Calculated properties

Crystal	Symmetry	System	Method	Remark	Result
Si vacancy near the interface of SiO2 on 4H-SiC(11-20)	-	4H-SiC side of interface 2, depth 6.8 Å, site with 4 C neighbors	HISS	one site in one model; the defect moves or rebonds away from this site; the same calculation in HSE06 missed its lab check	defect effective U parameter centered on charge state +1 0.85 eV; defect effective U parameter centered on charge state 0 -0.32 eV; defect effective U parameter centered on charge state -1 0.83 eV
wurtzite AlN	P6₃mc	carbon interstitial, charge +1, spin 1/2, about Cs symmetry, nucleus: Al with 4 N at 1.86 to 1.90 Å, 4.46 Å from the atom with the most spin, mean of 2 alike	DD-PBE0 on HSE06 geometries	-	local spin population from Voronoi analysis 0.002 electrons
wurtzite ZnO	-	zinc-site yttrium, q = +1, defect density 1×10²⁰ cm⁻³, without phonon-carrier scattering	HSE06 (partly with r²SCAN force constants) + T-matrix and Boltzmann transport	the same calculation in r2SCAN missed its lab check on dopants that give free carriers; the defect's scattering is probably a little low	in-plane (⊥ c) lattice thermal conductivity at 300 K 36.9 W m⁻¹ K⁻¹; lattice thermal conductivity along the c axis at 300 K 33.6 W m⁻¹ K⁻¹
gaseous CdI	-	name: cadmium monoiodide	ωB97M-V//ωB97X-D3(BJ)	-	ΔE for cation relaxation from the neutral equilibrium structure -0.04 eV; ΔE for anion relaxation from the neutral equilibrium structure -0.34 eV
calcium–cobalt neutral-atom pair in isolation	-	lowest-energy state found, with respect to the isolated atoms	scalar-relativistic Hartree-Fock	not checked against measurements	V(r = 0.2 Å) 10139.0 eV; V(r = 0.25 Å) 6277.7 eV; V(r = 0.3 Å) 4030.1 eV; V(r = 0.35 Å) 2700.1 eV; V(r = 0.4 Å) 1890.6 eV; V(r = 0.45 Å) 1378.0 eV
NbCl₅ on hydroxylated monoclinic HfO₂(-111) with 2.3 terminal and 2.3 bridging OH per nm²	-	undissociated, 0.76 molecules/nm²	r²SCAN+rVV10	a bond of the surface opens	surface deformation energy 2.50 eV; deformation energy of the adsorbate 1.78 eV; adsorbate-surface interaction energy E_int at the adsorbed geometry -7.20 eV; Ec^nl contribution to E_ads -0.66 eV; zero-point vibrational energy difference upon adsorption 0.03 eV; highest harmonic vibrational frequency of the adsorbate 390 cm⁻¹
gas-phase reaction Hf(CH3)2Cp2 → Hf(CH2)Cp2 + CH4	-	-	RPBE//PBE0-D3(BJ)	not checked against measurements	ΔrH(298 K) 123.9 kJ/mol
gaseous SOF⁻	-	singlet, anion of: fluorooxosulfur	ωB97X-D3(BJ)	-	ω_harm (mode 1 of 3, numbered by increasing wavenumber) 331 cm⁻¹; ω_harm (mode 2 of 3, numbered by increasing wavenumber) 578 cm⁻¹; ω_harm (mode 3 of 3, numbered by increasing wavenumber) 1065 cm⁻¹